Simulation summary

Calculations on a C atom (in a molecule with no bond to the surface; bonded to 2 H, N and C; one of 2 alike) of intact adsorbed HNEt2 on amorphous SiO2 with 4.1 OH per nm² (coverage 0.69 per nm²) with r2SCAN on r2SCAN+rVV10 geometries (remark: one small patch, and a learned potential made the glass; the surface is metastable, as it has a lower form; at best metastable, as a reacted form is lower) yield a ground-state Bader charge of C of 0.37 e, a Q_Bader of C (final state, incl. core-hole charge) of -0.74 e, an extra electrons in the adsorbate's Bader volumes with the core hole relative to the ground state (overestimate of charge transfer) of 0.08 and a spread of initial-state C 1s binding-energy shifts over like sites (maximum minus minimum) of 0.15 eV. Calculations on a C atom (in C2H3O2; bonded to 3 H and C) of reacted acetic acid (split into C2H3O2 (on Al) and H (on O)) on bare α-Al2O3(1-102) (coverage 0.82 per nm²) with r2SCAN on r2SCAN+rVV10 geometries (remark: other products may be lower) yield a ground-state Bader charge of C of -0.04 e, a Q_Bader of C (final state, incl. core-hole charge) of -1.09 e and an extra electrons in the adsorbate's Bader volumes with the core hole relative to the ground state (overestimate of charge transfer) of 0.10. Calculations on a C atom (in C7H11HfN; bonded to H, 2 C and Hf; one of 5 alike) of the adsorbed product of the step O-H* + O-Hf(C5H5)(NMe2)2* → (O)2Hf(C5H5)(NMe2)* + HNMe2 (earlier: HfCp(NMe2)3 binds at O-H and loses NMe2 as HNMe2) on am-HfO2 with a surface OH concentration of 6.7 per nm² (adsorbed at an areal density of 0.84/nm²) with r2SCAN on r2SCAN+rVV10 geometries (remark: one small patch, and a learned potential made the glass; the product may have lower forms) yield a ground-state Bader charge of C of -0.24 e, a Q_Bader of C (final state, incl. core-hole charge) of -1.28 e, an extra electrons in the adsorbate's Bader volumes with the core hole relative to the ground state (overestimate of charge transfer) of 0.20 and a spread of initial-state C 1s binding-energy shifts over like sites (maximum minus minimum) of 0.12 eV.